formula, space group, case, theory, remark, surface energy [J/m²], expt.
rock-salt ScAs, Fm-3m, (100) surface, DFT (r2SCAN), -, 0.74, -
tetragonal Fe5AlSi4(110) slab, "P4/mmm, No. 123", spin-unpolarized, DFT (r2SCAN), -, 2.30, -
tetragonal TiCuSiAs(112) slab, "P4/nmm, No. 129", -, DFT-PBEsol, -, 1.38, -
gamma-Si3N4, Fd-3m, (210) surface, DFT (r2SCAN), may be polar, 3.27, Si3N4 (phase not stated): mean surface energy 1.8 J/m² (clean powder)
monoclinic YBi3S6(100) slab, "P21/m, No. 11", -, r2SCAN+rVV10, -, 0.43, -
tetragonal Zn2SnS4(110) slab, "I-4, No. 82", -, DFT (r2SCAN), -, 0.61, -
cubic Mo3Zn2N(221) slab, "P4132, No. 213", -, DFT (r2SCAN), -, 2.20, -
tetragonal rubidium tetraperoxotantalate(301) slab, "I-42m, No. 121", -, DFT (r2SCAN), may be polar, 0.39, -
orthorhombic arsenic(V) sulfide(111) slab, "Fdd2, No. 43", another cut of the same face, r2SCAN+rVV10, may be polar, 0.29, -
LaCuGe2, Cmcm, (110) surface, DFT (r2SCAN), -, 1.08, -
rhombohedral Ni4AlSi3(10-11) slab, "R3, No. 146", spin-unpolarized, DFT (r2SCAN), -, 1.28, -
MgZnSnO4, Imma, (110) surface, DFT (r2SCAN), -, 1.27, -
1T-SiTe2, P-3m1, (0001) surface, r2SCAN+rVV10, -, 0.16, -
triclinic HgC4F6(011) slab, "P-1, No. 2", -, r2SCAN+rVV10, -, 0.13, -
LiRa3Ti5Ta3O21, Cmc21, (100) surface, DFT (r2SCAN), -, 1.13, -
orthorhombic W2FeB2(013) slab, "Immm, No. 71", -, DFT (r2SCAN), -, 3.42, -
tetragonal Zr2Pd3Cd(103) slab, "P4/mmm, No. 123", -, DFT (r2SCAN), -, 1.36, -
half-Heusler TaCoSn(111) slab, "F-43m, No. 216", spin-unpolarized, DFT (r2SCAN), may be polar, 2.31, -
gamma-Zn3(PO4)2, P21/c, (001) surface, DFT (r2SCAN), -, 0.66, -
marcasite-type nickel diselenide(001) slab, "Pnnm, No. 58", spin-unpolarized, DFT-PBEsol, -, 0.52, -
monoclinic Ho2Al3Si2(11-2) slab, "C2/m, No. 12", -, DFT (r2SCAN), -, 1.15, -
monoclinic Sr2FeSbO6(11-1) slab, "P21/c, No. 14", -, r2SCAN+U, -, 1.39, -
orthorhombic Sc3AlO6(110) slab, "Cmc21, No. 36", -, DFT (r2SCAN), -, 1.00, -
orthorhombic magnesium silicon nitride(110) slab, "Pna21, No. 33", -, DFT (r2SCAN), may be polar, 2.43, -